Computed values

rMS-RPBEl predicts that the O_B defect (6-fold site) in zirconium iridium boride (ZrIr₃B₄) (#176) (sublattice concentration 1/16) (remark: doubtful: it includes the strain energy of another functional's geometry) has a substitution energy of 1.19 eV.
MS-B86bl predicts that the neutral Sb_P defect in ordered In₀.₅Al₀.₅P₀.₅Sb₀.₅ (#156) (36-atom supercell, elemental reference states) (remark: doubtful: it includes the strain energy of another functional's geometry) has a formation energy of 0.32 eV.
M06-2X gives the Si_Ge defect (site 3 of 3) in ordered Sn₀.₂₅Ge₀.₇₅O₂ (#47) (sublattice concentration 1/9) a calculated widest gap near the Fermi level of 7.747 eV and a calculated gap between filled and empty levels of 7.747 eV.
HSEsol predicts that a (100)-oriented surface of sodium silver chloride (Na₂AgCl₃) (#71) (7.9 Å slab) has an electron affinity of 2.90 eV.
DFT-HSE06 predicts that a (100)-oriented surface of lead cadmium telluride (Pb₄CdTe₅) (#12) (11.6 Å slab) has a calculated smallest direct gap of 1.024 eV.
DFT-r2SCAN gives a (112̄0)-oriented surface of vanadium thallium fluoride (VTlF₂) (#166) (4.9 Å slab) a surface energy of 0.72 J/m2.
DFT-PBEsol predicts that a (001) thin film of Sr-Pd-Bi compound SrPd₅Bi₂ (roughly 12 angstroms thick, using the ordered phase's crystallographic axes, outermost bismuth atoms replaced by antimony) has a density of states within about 0.2 eV of the Fermi level of 0.750 states/eV per atom.
MS2 predicts that the neutral Si_Al defect in sodium aluminum silicide (NaAlSi) (#129) (24-atom supercell) has a density of states within about 0.4 eV of the Fermi level of 0.113 states/eV per atom.
DFT-PBEsol gives the Pd_Al defect in 3R-CuAlO₂ (sublattice concentration 1/13) a substitution energy of 7.42 eV.
DFT-r2SCAN gives the neutral v_C defect (site 4 of 5) in tantalum titanium vanadium carbide (Ta₃TiVC₅) (#160) (40-atom supercell) (remark: doubtful: the cells may differ in a second way, such as a distortion that only some of them made, so their differences needn't come from the stated change) a density of states within about 0.4 eV of the Fermi level of 0.348 states/eV per atom.
vdW-DF-C09 predicts that a (112̄0)-oriented surface of barium lanthanum nickel arsenide (BaLaNi₂As₂) (#164) (8.2 Å slab) has a density of states within about 0.2 eV of the Fermi level of 1.012 states/eV per atom.
HISS predicts that a (11-20) film of BaAlSnH (about 11 Å thick (on the ordered crystal's own axes), with Cl for the outermost H) has a calculated smallest direct gap of 1.026 eV.